{"compound": "tetragonal SrFeZnGa2", "space_group": "No. 123", "method": "r2SCAN", "field gradient Vzz (Zn) [×10²¹ V/m²]": -10.6, "field gradient's asymmetry (Zn)": 0.00, "quadrupole coupling size (Zn) [MHz]": 31.1, "highest NQR line (Zn) [MHz]": 9.34, "field gradient Vzz (Ga) [×10²¹ V/m²]": -15.9, "field gradient's asymmetry (Ga)": 0.27}
{"compound": "Ti2VO5", "space_group": "C2/c", "method": "r²SCAN+U", "field gradient Vzz (Ti) [×10²¹ V/m²]": 1.35, "field gradient's asymmetry (Ti)": 0.70, "quadrupole coupling size (Ti) [MHz]": 8.09, "highest NQR line (Ti) [MHz]": 1.64, "field gradient Vzz (V) [×10²¹ V/m²]": -1.74, "field gradient's asymmetry (V)": 0.81}
{"compound": "tetragonal V5CrAl2", "space_group": "No. 139", "method": "r2SCAN", "field gradient Vzz (Cr) [×10²¹ V/m²]": 3.74, "field gradient's asymmetry (Cr)": 0.00, "quadrupole coupling size (Cr) [MHz]": 13.6, "highest NQR line (Cr) [MHz]": 6.79, "field gradient Vzz (Al) [×10²¹ V/m²]": -1.13, "field gradient's asymmetry (Al)": 0.00}
{"compound": "tetragonal La5Ir2In", "space_group": "No. 140", "method": "r2SCAN", "field gradient Vzz (In) [×10²¹ V/m²]": -6.37, "field gradient's asymmetry (In)": 0.00, "quadrupole coupling size (In) [MHz]": 119, "highest NQR line (In) [MHz]": 19.8}
{"compound": "TiRh6Al5", "space_group": "Cmmm", "method": "r2SCAN", "field gradient Vzz (Ti) [×10²¹ V/m²]": 0.27, "field gradient's asymmetry (Ti)": 0.67, "quadrupole coupling size (Ti) [MHz]": 1.64, "highest NQR line (Ti) [MHz]": 0.334}
{"compound": "orthorhombic C4H5BK2O7", "space_group": "No. 19", "method": "r²SCAN+rVV10", "field gradient Vzz (B) [×10²¹ V/m²]": 2.54, "field gradient's asymmetry (B)": 0.01, "quadrupole coupling size (B) [MHz]": 2.49, "highest NQR line (B) [MHz]": 1.25}
{"compound": "KTl2InF6", "space_group": "P21/c", "method": "r2SCAN", "field gradient Vzz (K) [×10²¹ V/m²]": -1.70, "field gradient's asymmetry (K)": 0.21, "quadrupole coupling size (K) [MHz]": 2.48, "highest NQR line (K) [MHz]": 1.25, "field gradient Vzz (Tl) [×10²¹ V/m²]": 3.32, "field gradient's asymmetry (Tl)": 0.55}
{"compound": "monoclinic C8H24Br2N4", "space_group": "No. 14", "method": "r²SCAN+rVV10", "field gradient Vzz (Br) [×10²¹ V/m²]": -6.33, "field gradient's asymmetry (Br)": 0.65, "quadrupole coupling size (Br) [MHz]": 47.3, "highest NQR line (Br) [MHz]": 25.2}
{"compound": "Ca2Ga3Ge", "space_group": "Pmm2", "method": "r2SCAN", "field gradient Vzz (Ge) [×10²¹ V/m²]": 2.65, "field gradient's asymmetry (Ge)": 0.84, "quadrupole coupling size (Ge) [MHz]": 12.6, "highest NQR line (Ge) [MHz]": 1.97}
{"compound": "hexagonal Sc4MgC2Se", "space_group": "No. 187", "method": "r2SCAN", "field gradient Vzz (Se) [×10²¹ V/m²]": 7.31, "field gradient's asymmetry (Se)": 0.00}
{"compound": "cubic Y12MgCu6", "space_group": "No. 204", "method": "r2SCAN", "field gradient Vzz (Y) [×10²¹ V/m²]": -2.86, "field gradient's asymmetry (Y)": 0.66, "field gradient Vzz (Mg) [×10²¹ V/m²]": 0.00, "field gradient Vzz (Cu) [×10²¹ V/m²]": 7.02, "field gradient's asymmetry (Cu)": 0.91, "quadrupole coupling size (Cu) [MHz]": 37.3}
{"compound": "monoclinic Na2SrPuBr8", "space_group": "No. 10", "method": "r²SCAN+U", "field gradient Vzz (Na) [×10²¹ V/m²]": 0.59, "field gradient's asymmetry (Na)": 0.17, "quadrupole coupling size (Na) [MHz]": 1.49, "highest NQR line (Na) [MHz]": 0.749, "field gradient Vzz (Sr) [×10²¹ V/m²]": -7.72, "field gradient's asymmetry (Sr)": 0.58}
{"compound": "monoclinic La6SiP2Se3", "space_group": "No. 12", "method": "r²SCAN+rVV10", "field gradient Vzz (Si) [×10²¹ V/m²]": 0.22, "field gradient's asymmetry (Si)": 0.30, "field gradient Vzz (P) [×10²¹ V/m²]": 0.52, "field gradient's asymmetry (P)": 0.39}
{"compound": "Zr2TiPt", "space_group": "P4/mmm", "method": "r2SCAN", "field gradient Vzz (Zr) [×10²¹ V/m²]": 1.27, "field gradient's asymmetry (Zr)": 0.00, "quadrupole coupling size (Zr) [MHz]": 5.41, "highest NQR line (Zr) [MHz]": 1.62, "field gradient Vzz (Ti) [×10²¹ V/m²]": 4.01, "field gradient's asymmetry (Ti)": 0.00}
{"compound": "WCoNi4", "space_group": "C2/m", "method": "r2SCAN", "field gradient Vzz (W) [×10²¹ V/m²]": 8.57, "field gradient's asymmetry (W)": 0.78, "field gradient Vzz (Co) [×10²¹ V/m²]": 2.62, "field gradient's asymmetry (Co)": 0.54, "quadrupole coupling size (Co) [MHz]": 26.6, "highest NQR line (Co) [MHz]": 5.53}
{"compound": "tetragonal BaCu2As2", "space_group": "No. 123", "method": "r2SCAN", "field gradient Vzz (Ba) [×10²¹ V/m²]": -4.68, "field gradient's asymmetry (Ba)": 0.00, "quadrupole coupling size (Ba) [MHz]": 26.7, "highest NQR line (Ba) [MHz]": 13.3, "field gradient Vzz (Cu) [×10²¹ V/m²]": 1.12, "field gradient's asymmetry (Cu)": 0.12}
{"compound": "orthorhombic TaCr2Si6", "space_group": "No. 21", "method": "r2SCAN", "field gradient Vzz (Ta) [×10²¹ V/m²]": -10.3, "field gradient's asymmetry (Ta)": 0.67, "quadrupole coupling size (Ta) [MHz]": 793, "highest NQR line (Ta) [MHz]": 162, "field gradient Vzz (Cr) [×10²¹ V/m²]": -2.12, "field gradient's asymmetry (Cr)": 0.64}
{"compound": "CsLiNp2Te4", "space_group": "Cmcm", "method": "r²SCAN+rVV10", "field gradient Vzz (Cs) [×10²¹ V/m²]": -2.25, "field gradient's asymmetry (Cs)": 0.70, "quadrupole coupling size (Cs) [MHz]": 0.186, "highest NQR line (Cs) [MHz]": 0.038, "field gradient Vzz (Li) [×10²¹ V/m²]": -0.051, "field gradient's asymmetry (Li)": 0.18}
{"compound": "orthorhombic RhCu", "space_group": "No. 59", "method": "r2SCAN", "field gradient Vzz (Rh) [×10²¹ V/m²]": -4.80, "field gradient's asymmetry (Rh)": 0.44, "field gradient Vzz (Cu) [×10²¹ V/m²]": -1.22, "field gradient's asymmetry (Cu)": 0.62, "quadrupole coupling size (Cu) [MHz]": 6.50, "highest NQR line (Cu) [MHz]": 3.45}
{"compound": "LaAg2Al", "space_group": "Pnma", "method": "r2SCAN", "field gradient Vzz (La) [×10²¹ V/m²]": -7.51, "field gradient's asymmetry (La)": 0.42, "quadrupole coupling size (La) [MHz]": 37.4, "highest NQR line (La) [MHz]": 7.87, "field gradient Vzz (Ag) [×10²¹ V/m²]": 8.27, "field gradient's asymmetry (Ag)": 0.98}
{"compound": "tetragonal TiNbMn", "space_group": "No. 107", "method": "r2SCAN", "field gradient Vzz (Ti) [×10²¹ V/m²]": 0.33, "field gradient's asymmetry (Ti)": 0.00, "quadrupole coupling size (Ti) [MHz]": 1.98, "highest NQR line (Ti) [MHz]": 0.424, "field gradient Vzz (Nb) [×10²¹ V/m²]": 0.33, "field gradient's asymmetry (Nb)": 0.00}
{"compound": "monoclinic YCuSnSe3", "space_group": "No. 11", "method": "r2SCAN", "field gradient Vzz (Sn) [×10²¹ V/m²]": -5.99, "field gradient's asymmetry (Sn)": 0.39}
{"compound": "TaNi5Cu2", "space_group": "I4/mmm", "method": "r2SCAN", "field gradient Vzz (Ta) [×10²¹ V/m²]": -1.88, "field gradient's asymmetry (Ta)": 0.00, "quadrupole coupling size (Ta) [MHz]": 144, "highest NQR line (Ta) [MHz]": 30.8, "field gradient Vzz (Cu) [×10²¹ V/m²]": -0.18, "field gradient's asymmetry (Cu)": 0.00}
{"compound": "BaLaMgRuO6", "space_group": "I-4", "method": "r2SCAN", "field gradient Vzz (Ru) [×10²¹ V/m²]": -0.53, "field gradient's asymmetry (Ru)": 0.06, "quadrupole coupling size (Ru) [MHz]": 5.92, "highest NQR line (Ru) [MHz]": 1.77}